Simulation summary

r2SCAN with HSE06 band edges run on scheelite-type strontium chromate(VI), point defect Y_Sr, under the most favorable growth conditions for the defect (remark: further charges may be stable) finished: defect formation energy of the +1 charge state for E_F at the valence band edge = -2.38 eV, defect formation energy of the 0 charge state for E_F at the valence band edge = 0.46 eV
r2SCAN with HSE06 band edges run on Ge2SiO6 [C2/c], Al on Si's site, in the growth that favours it most (remark: further charges may be stable) finished: defect formation energy of the 0 charge state for E_F at the valence band edge = 1.80 eV, defect formation energy of the -1 charge state for E_F at the valence band edge = 4.17 eV
r2SCAN+rVV10 with HSE06 band edges run on molybdenum sulfoselenide (MoSeS) [P-6m2], point defect F_S, under the most favorable growth conditions for the defect finished: defect formation energy of the +1 charge state for E_F at the valence band edge = 1.09 eV, defect formation energy of the 0 charge state for E_F at the valence band edge = 1.42 eV, defect formation energy of the -1 charge state for E_F at the valence band edge = 2.63 eV
r2SCAN with HSE06 band edges run on Aurivillius-phase calcium bismuth tantalate [Cmc21], point defect Ti_Ta, under the most favorable growth conditions for the defect (remark: further charges may be stable) finished: defect formation energy of the +1 charge state for E_F at the valence band edge = 0.48 eV, defect formation energy of the -1 charge state for E_F at the valence band edge = 2.12 eV, defect formation energy of the -2 charge state for E_F at the valence band edge = 6.15 eV